First-principles data

ScAg8Zn2 (space group C2/m, monoclinic) by PBEsol -> electronic DOS in a window of about ±0.4 eV centered on the Fermi energy 0.296 states/eV per atom, G_VRH 35.87 GPa, VRH-averaged elastic modulus E 97.29 GPa, VRH Poisson's ratio 0.356, longitudinal sound speed in the polycrystalline material 4.102 km/s, polycrystalline transverse sound velocity 1.939 km/s
Ru2PtGa3 (space group Cmmm, orthorhombic), (010) surface plane, thickness t = 12.7 Å by PBEsol -> electronic DOS in a window of about ±0.2 eV centered on the Fermi energy 0.474 states/eV per atom
KCuTe (space group P-6m2, hexagonal), neutral vacant copper site, 24-atom cell, chemical potentials of the pure elements by PBEsol -> formation energy 0.0 eV
Ni6SiS2 (space group I4mm, tetragonal) by r²SCAN+rVV10 -> electronic DOS in a window of about ±0.4 eV centered on the Fermi energy 0.609 states/eV per atom